When Mn2IrPtSn2 (P-4m2) is calculated with PBEsol+DMFT, the largest persistent d-electron local moment in the paramagnet is 3.842 μ_B and the maximum instantaneous local moment of a d shell is 3.958 μ_B.

When Ti3PdPt2In3 (P-6) is calculated with PBEsol+DMFT, the largest persistent d-electron local moment in the paramagnet is 0.416 μ_B, the maximum instantaneous local moment of a d shell is 1.667 μ_B and the quasiparticle mass enhancement is 1.471.

We ran PBEsol+DMFT on the (10-10) Ti6N2O surface (P-31m) (8.9 Å thin film) and found that its largest persistent d-electron local moment in the paramagnet is 0.277 μ_B, its maximum instantaneous local moment of a d shell is 1.601 μ_B and its quasiparticle mass enhancement is 1.269.

When Ir substituting for Fe (site 2 of 4) in Fe13Ge3 (Pm-3m) (1 in 26) is calculated with PBEsol+DMFT, the largest persistent d-electron local moment in the paramagnet is 2.388 μ_B and the maximum instantaneous local moment of a d shell is 2.630 μ_B.

When Sc substituting for Ti (next to 4 Pd and 4 Ti) in Ti2PdZn (F-43m) (1 in 16) is calculated with PBEsol+DMFT, the largest persistent d-electron local moment in the paramagnet is 1.198 μ_B and the maximum instantaneous local moment of a d shell is 1.997 μ_B.

When TiAu9 (C2/m) is calculated with PBEsol+DMFT, the largest persistent d-electron local moment in the paramagnet is 0.314 μ_B, the maximum instantaneous local moment of a d shell is 1.685 μ_B and the quasiparticle mass enhancement is 1.151.

When the (101) Co3Si surface (I4/mcm) (6.0 Å thin film) is calculated with PBEsol+DMFT, the largest persistent d-electron local moment in the paramagnet is 0.621 μ_B, the maximum instantaneous local moment of a d shell is 1.540 μ_B and the quasiparticle mass enhancement is 1.931.

We ran PBEsol+DMFT on a neutral V_Cu center (next to 4 Al, 4 Cu and 4 Nb) in TaNbCu3Al3 (P4mm) (32-atom supercell) and found that its largest persistent d-electron local moment in the paramagnet is 0.271 μ_B and its maximum instantaneous local moment of a d shell is 1.821 μ_B.

We ran PBEsol+DMFT on Zr2Ni4GaSb (P-3m1) and found that its largest persistent d-electron local moment in the paramagnet is 0.060 μ_B, its maximum instantaneous local moment of a d shell is 1.030 μ_B and its quasiparticle mass enhancement is 1.190.

We ran PBEsol+DMFT on a sheet of Hf2VS6 (R-3) (1 layer) and found that its largest persistent d-electron local moment in the paramagnet is 1.095 μ_B, its maximum instantaneous local moment of a d shell is 1.889 μ_B and its quasiparticle mass enhancement is 2.093.

We ran PBEsol+DMFT on the (110) Zr3Ti2Ag surface (P4/mmm) (6.5 Å thin film) and found that its largest persistent d-electron local moment in the paramagnet is 0.348 μ_B, its maximum instantaneous local moment of a d shell is 1.704 μ_B and its quasiparticle mass enhancement is 1.144.

We ran PBEsol+DMFT on the (100) Pb2FeTaO6 surface (I4/m) (5.6 Å thin film) (remark: not the ground state) and found that its largest persistent d-electron local moment in the paramagnet is 4.660 μ_B and its maximum instantaneous local moment of a d shell is 4.692 μ_B.

We ran PBEsol+DMFT on a neutral V_Y center in YMnAlS4 (Imma) (28-atom supercell) (remark: not the ground state) and found that its largest persistent d-electron local moment in the paramagnet is 4.071 μ_B and its maximum instantaneous local moment of a d shell is 4.173 μ_B.

We ran PBEsol+DMFT on the (11-20) Mn2AuN surface (R-3m) (8.6 Å thin film) and found that its largest persistent d-electron local moment in the paramagnet is 3.601 μ_B and its maximum instantaneous local moment of a d shell is 3.775 μ_B.

When As substituting for Se (site 6 of 6) in HfTiSSe3 (P3m1) (1 in 18) is calculated with PBEsol+DMFT, the largest persistent d-electron local moment in the paramagnet is 0.051 μ_B and the maximum instantaneous local moment of a d shell is 1.463 μ_B.

We ran PBEsol+DMFT on Fe6AlGe (P-6m2) and found that its largest persistent d-electron local moment in the paramagnet is 1.582 μ_B and its maximum instantaneous local moment of a d shell is 2.239 μ_B.

We ran PBEsol+DMFT on the (0001) TiPt2Al4 surface (R-3m) (13.8 Å thin film) and found that its largest persistent d-electron local moment in the paramagnet is 0.541 μ_B, its maximum instantaneous local moment of a d shell is 1.721 μ_B and its quasiparticle mass enhancement is 1.395.

When a neutral v_N center (next to 4 Hf, 1 Nb and 1 V) in Hf2NbVN4 (Cm) (32-atom supercell) is calculated with PBEsol+DMFT, the largest persistent d-electron local moment in the paramagnet is 0.555 μ_B and the maximum instantaneous local moment of a d shell is 1.846 μ_B.

When V2O3 (C2/m) is calculated with PBEsol+DMFT, the largest persistent d-electron local moment in the paramagnet is 1.314 μ_B, the maximum instantaneous local moment of a d shell is 1.937 μ_B and the quasiparticle mass enhancement is 3.687.

When a Mo_Ta center in Ta2O5 (Cmmm) (12.5% Mo substitution) is calculated with PBEsol+DMFT, the largest persistent d-electron local moment in the paramagnet is 0.900 μ_B and the maximum instantaneous local moment of a d shell is 1.655 μ_B.

When a Cd_Al center in CsCl-type FeAl (sublattice concentration 1/16) is calculated with PBEsol+DMFT, the largest persistent d-electron local moment in the paramagnet is 0.963 μ_B and the maximum instantaneous local moment of a d shell is 1.891 μ_B.

We ran PBEsol+DMFT on Cu substituting for Co in TaCo2Al (Fm-3m) (1 in 16) and found that its largest persistent d-electron local moment in the paramagnet is 0.548 μ_B and its maximum instantaneous local moment of a d shell is 1.469 μ_B.

We ran PBEsol+DMFT on the (100) Mo2CoNi surface (I4/mmm) (5.5 Å thin film) and found that its largest persistent d-electron local moment in the paramagnet is 0.668 μ_B, its maximum instantaneous local moment of a d shell is 1.875 μ_B and its quasiparticle mass enhancement is 1.648.

When Cl substituting for C (site 3 of 3) in Ta4Nb2C5 (C2/m) (20% Cl) is calculated with PBEsol+DMFT, the largest persistent d-electron local moment in the paramagnet is 0.104 μ_B and the maximum instantaneous local moment of a d shell is 1.685 μ_B.